Computed values

the gas-phase reaction Hf(NHtBu)(NMe2)3 → Hf(NMe2)3 + NHtBu; a collision-limit estimate on ωB97M-V//PBE0-D3(BJ) (remark: not checked against measurements); log10 of an upper bound on the high-pressure rate constant in s⁻¹ at 200 °C: -27.4; log10 of an upper bound on the high-pressure rate constant in s⁻¹ at 300 °C: -19.1; log10 of an upper bound on the high-pressure rate constant in s⁻¹ at 400 °C: -13.3
gas-phase reaction RhCp(chd) → Rh(chd) + Cp, chd: 1,3-cyclohexadiene; a collision-limit estimate on ωB97M-V//PBE0-D3(BJ) (remark: not checked against measurements; unsure, as CCSD(T) disagrees; a structure keeps a stray imaginary mode); log10 of an upper bound on the high-pressure rate constant in s⁻¹ at 200 °C: -27.0; log10 of an upper bound on the high-pressure rate constant in s⁻¹ at 300 °C: -18.7; log10 of an upper bound on the high-pressure rate constant in s⁻¹ at 400 °C: -12.8
gas-phase reaction TaEt5 → TaEt4 + Et; a collision-limit estimate on r²SCAN-D4//PBE0-D3(BJ) (remark: not checked against measurements); log10 of an upper bound on the high-pressure rate constant in s⁻¹ at 200 °C: -0.7; log10 of an upper bound on the high-pressure rate constant in s⁻¹ at 300 °C: 3.0; log10 of an upper bound on the high-pressure rate constant in s⁻¹ at 400 °C: 5.6
gas-phase reaction BCl2(NHiPr) → BCl2 + NHiPr; a collision-limit estimate on CCSD(T)//PBE0-D3(BJ) (remark: not checked against measurements); log10 of an upper bound on the high-pressure rate constant in s⁻¹ at 200 °C: -40.4; log10 of an upper bound on the high-pressure rate constant in s⁻¹ at 300 °C: -29.8; log10 of an upper bound on the high-pressure rate constant in s⁻¹ at 400 °C: -22.4
gas-phase reaction Ge(NHtBu)4 → Ge(NHtBu)3 + NHtBu; a collision-limit estimate on PBE0-D3(BJ) (remark: not checked against measurements); log10 of an upper bound on the high-pressure rate constant in s⁻¹ at 200 °C: -12.3; log10 of an upper bound on the high-pressure rate constant in s⁻¹ at 300 °C: -6.5; log10 of an upper bound on the high-pressure rate constant in s⁻¹ at 400 °C: -2.5
gas-phase reaction SiF2Cl2 → SiFCl2 + F; a collision-limit estimate on PBE0-D3(BJ) (remark: not checked against measurements); log10 of an upper bound on the high-pressure rate constant in s⁻¹ at 200 °C: -51.5; log10 of an upper bound on the high-pressure rate constant in s⁻¹ at 300 °C: -39.4; log10 of an upper bound on the high-pressure rate constant in s⁻¹ at 400 °C: -30.9
gas-phase reaction MoO2(tBu-amd)2 → MoO(tBu-amd)2 + O, tBu-amd: N,N'-di-tert-butylacetamidinato; a collision-limit estimate on PBE0-D3(BJ) (remark: not checked against measurements; the functionals disagree widely); log10 of an upper bound on the high-pressure rate constant in s⁻¹ at 200 °C: -37.6; log10 of an upper bound on the high-pressure rate constant in s⁻¹ at 300 °C: -28.1; log10 of an upper bound on the high-pressure rate constant in s⁻¹ at 400 °C: -21.3
gas-phase reaction GeMe3(NC4H8) → GeMe3 + NC4H8, NC4H8: pyrrolidino; a collision-limit estimate on ωB97M-V//PBE0-D3(BJ) (remark: not checked against measurements); log10 of an upper bound on the high-pressure rate constant in s⁻¹ at 200 °C: -14.7; log10 of an upper bound on the high-pressure rate constant in s⁻¹ at 300 °C: -8.7; log10 of an upper bound on the high-pressure rate constant in s⁻¹ at 400 °C: -4.4
gas-phase reaction CoCp(chd) → Co(chd) + Cp, chd: 1,3-cyclohexadiene; a collision-limit estimate on PBE0-D3(BJ) (remark: not checked against measurements; a ground state's spin is unsure); log10 of an upper bound on the high-pressure rate constant in s⁻¹ at 200 °C: -22.2; log10 of an upper bound on the high-pressure rate constant in s⁻¹ at 300 °C: -14.6; log10 of an upper bound on the high-pressure rate constant in s⁻¹ at 400 °C: -9.3
gas-phase reaction Ni(tfac)2 → Ni(tfac) + tfac, tfac: trifluoroacetylacetonato; a collision-limit estimate on PBE0-D3(BJ) (remark: not checked against measurements; a ground state's spin is unsure); log10 of an upper bound on the high-pressure rate constant in s⁻¹ at 200 °C: -18.1; log10 of an upper bound on the high-pressure rate constant in s⁻¹ at 300 °C: -11.0; log10 of an upper bound on the high-pressure rate constant in s⁻¹ at 400 °C: -6.1
the gas-phase reaction Si(CH2tBu)(NMe2)3 → Si(NMe2)3 + CH2tBu; a collision-limit estimate on ωB97M(2)//PBE0-D3(BJ) (remark: not checked against measurements); log10 of an upper bound on the high-pressure rate constant in s⁻¹ at 200 °C: -19.3; log10 of an upper bound on the high-pressure rate constant in s⁻¹ at 300 °C: -12.1; log10 of an upper bound on the high-pressure rate constant in s⁻¹ at 400 °C: -7.0
gas-phase reaction NbEtF4 → NbF4 + Et; a collision-limit estimate on ωB97M-V//PBE0-D3(BJ) (remark: not checked against measurements); log10 of an upper bound on the high-pressure rate constant in s⁻¹ at 200 °C: -3.8; log10 of an upper bound on the high-pressure rate constant in s⁻¹ at 300 °C: 0.3; log10 of an upper bound on the high-pressure rate constant in s⁻¹ at 400 °C: 3.1
the gas-phase reaction MoF5 → MoF4 + F; a collision-limit estimate on r²SCAN-D4//PBE0-D3(BJ) (remark: not checked against measurements); log10 of an upper bound on the high-pressure rate constant in s⁻¹ at 200 °C: -29.6; log10 of an upper bound on the high-pressure rate constant in s⁻¹ at 300 °C: -21.5; log10 of an upper bound on the high-pressure rate constant in s⁻¹ at 400 °C: -15.8
the gas-phase reaction TiCl3 → TiCl2 + Cl; a collision-limit estimate on PBE0-D3(BJ) (remark: not checked against measurements); log10 of an upper bound on the high-pressure rate constant in s⁻¹ at 200 °C: -31.0; log10 of an upper bound on the high-pressure rate constant in s⁻¹ at 300 °C: -22.7; log10 of an upper bound on the high-pressure rate constant in s⁻¹ at 400 °C: -16.8
gas-phase reaction [In(NCO)3]2 → 2 In(NCO)3; a collision-limit estimate on ωB97M-V//PBE0-D3(BJ) (remark: not checked against measurements); log10 of an upper bound on the high-pressure rate constant in s⁻¹ at 200 °C: -0.5; log10 of an upper bound on the high-pressure rate constant in s⁻¹ at 300 °C: 2.9; log10 of an upper bound on the high-pressure rate constant in s⁻¹ at 400 °C: 5.2
gas-phase reaction InCl2(NH2) → InCl(NH2) + Cl; a collision-limit estimate on PBE0-D3(BJ) (remark: not checked against measurements); log10 of an upper bound on the high-pressure rate constant in s⁻¹ at 200 °C: -23.7; log10 of an upper bound on the high-pressure rate constant in s⁻¹ at 300 °C: -16.6; log10 of an upper bound on the high-pressure rate constant in s⁻¹ at 400 °C: -11.6